* orthorhombic InAlSiS4 [#23]: r2SCAN with independent particles and HSE06's gap, where absorption reaches 1 per μm (remark: by direct transitions alone, 0.05 eV above the indirect gap) optical absorption edge taken at α = 1 μm⁻¹ 3.58 eV